Simulation summary

formula	theory	remark	formation energy of the Rh vacancy [eV]	formation energy of the Rh self-interstitial [eV]
Rh self-diffusion along the Σ11 (113)[1-10] symmetric tilt grain boundary in fcc Rh	PBEsol	the same calculation in r2SCAN missed its lab check	1.76	4.51